First-principles data

r²SCAN run on Ta₃Ti₅N₄ in P4mm, Zr_Ti (site 1 of 5), 1-in-20 replacement finished: density of states within about 0.4 eV of the Fermi level = 0.646 states/eV per atom
PBEsol run on Cs₂SeS₂ in Cmc2₁ finished: volume = 33.2 Å³ per atom
BLYP run on BiAgSr(112̄0) slab in R3̄m, slab thickness = 5.0 Å (remark: doubtful: it includes the strain energy of another functional's geometry) finished: surface energy = 0.46 J/m²
r²SCAN+rVV10 run on cobalt(II) tellurite (CoTeO₃) in Pnma (remark: not the ground state) finished: volume = 11.8 Å³ per atom
HSE06 run on Al₂GaCo₃(110) slab in P4/mmm, slab thickness = 8.0 Å finished: work function = 4.75 eV
r²SCAN run on CoPd3Si4 in Pm finished: density of states within about 0.4 eV of the Fermi level = 0.262 states/eV per atom
r²SCAN run on CrRbCl₃(100) slab in C2/c, slab thickness = 12.0 Å (remark: not the ground state) finished: surface energy = 0.13 J/m²
vdW-DF3-opt1 run on yttrium monoaluminate (YAlO₃), thin film exposing the (010) face, roughly 11 angstroms thick, using the ordered phase's crystallographic axes, outermost oxygen atoms replaced by sulfur finished: ionization potential = 6.48 eV
MS2 run on HfSSe, freestanding sheet finished: ionization potential = 6.14 eV
LDA run on La₂Mg₂Sb₂N(001) slab in I4/mmm, slab thickness = 8.0 Å finished: density of states within about 0.2 eV of the Fermi level = 0.336 states/eV per atom
LDA run on Mo₃TiSe₃Te₅ in P1 finished: density of states within about 0.4 eV of the Fermi level = 0.468 states/eV per atom
PBEsol run on D019 SnNi₃(0001) slab, slab thickness = 8.4 Å finished: work function = 4.86 eV
PBEsol run on DyAg2In in Fm-3m, (110) surface, 4.9 Å film (remark: doubtful) finished: density of states within about 0.2 eV of the Fermi level = 2.172 states/eV per atom
MACE-MPA-0 (machine-learned potential) run on RhKCs₂Cl₆ in Fm3̄m finished: bulk modulus = 15 GPa
r²SCAN run on PtZr₆Sb₂ in P31m, Bi_Sb, 1-in-12 replacement finished: substitution energy = 0.96 eV
LDA run on Rb2AgBiCl6 in I4/m, (100) surface, 14.6 Å film (remark: doubtful: it includes the strain energy of another functional's geometry) finished: surface energy = 0.29 J/m²
PBEsol run on AlIn₂AsSb₂ in P3m1, Si_Al (next to 4 Sb), 12.5% Si substitution finished: theoretical gap between filled and empty levels = 0.000 eV
HSE06 run on CuGaSn3O8 in Cm, neutral Cu-on-Sn antisite (site 1 of 2), 26-atom cell, from the pure elements (remark: doubtful: it includes the strain energy of another functional's geometry) finished: formation energy = 4.43 eV
r²SCAN run on InAgZr₂ in I4/mmm finished: lattice constant a = 4.403 Å, lattice constant c = 8.610 Å
HSE06 run on Zr₆C₅ in C2/m (remark: doubtful: it includes the strain energy of another functional's geometry) finished: formation energy = -1.00 eV per atom
mBEEF run on ZnNiRuSc in F4̄3m, Hf_Sc, 1-in-8 replacement (remark: doubtful: it includes the strain energy of another functional's geometry) finished: substitution energy = -0.70 eV
HISS run on Ni₅Pd₄ in I4/mmm finished: volume = 13.5 Å³ per atom
PBEsol run on Sc₃Y₅As₄P₄ in C2/m finished: bulk modulus = 91 GPa
LDA run on B4PAsSb2 in R3m, (11-20) surface, 3.5 Å film finished: electron affinity = 4.18 eV